compound & symmetry & case & method & calculated E_gap [eV] & experiment \\
\hline
monoclinic GaLiK4F8 & No. 12 & - & HSE06@PBE & 6.89 & - \\
YLuO3 & P63/mmc & - & DFT-HSE06 & 4.85 & - \\
WO3 & P-421m & - & DFT-r2SCAN & 1.51 & WO3 (phase not stated): band gap = 2.7 eV (indirect, approximate) \\
HSnPO3 & - & isolated sheet, +2.25% uniaxial strain in its plane, at right angles to a shortest lattice vector & HSE06@PBE & 5.27 & - \\
monoclinic In4S3Se3 & No. 10 & +1.5% biaxial strain in the (001) plane & HSE06+D3(BJ)-ATM & 0.83 & - \\
tetragonal vanadium(II) fluoride & No. 136 & +1% biaxial strain in the (001) plane & DFT (LDA) & 0.41 & - \\
monoclinic SnPb2Hg & No. 8 & at 6 GPa & LDA (VWN) & 0.00 & - \\
cubic CaTiO3 & Pm-3m & - & DFT-PBE & 1.89 & CaTiO3 (Pnma): band gap = 3.5 eV (approximate value) \\
TaMoS2Te2 & P3m1 & - & optB86b-vdW & 0.00 & - \\
rocksalt calcium sulphide & No. 225 & at 3 GPa & DFT-HSE06 & 3.51 & CaS (Fm-3m) at ambient pressure: band gap = 4.41 eV \\
orthorhombic Li3GeC2 & No. 44 & on the lattice of Li3SiC2 & HSE06@PBE & 1.55 & - \\
ZrSnSe4 & I-4 & - & PBE0@PBE & 2.35 & - \\
monoclinic H4SnN2F2 & No. 12 & - & GLLB-SC & 5.37 & - \\
tetragonal SnTiBa2O6 & No. 123 & +3% biaxial strain in the (001) plane & PBEsol+U & 1.09 & - \\
orthorhombic PtTiSi4 & No. 38 & - & WC & 0.00 & - \\
hexagonal IrPdRu2Si2 & No. 187 & on the lattice of Ru2PdNiSi2 & SCAN & 0.00 & - \\